LDA predicts that Pd4Cu5Sn3 (No. 156) (lattice fixed to that of Ni4Cu5Sn3) has an electronic DOS in a window of about ±0.4 eV centered on the Fermi energy of 0.296 states/eV per atom.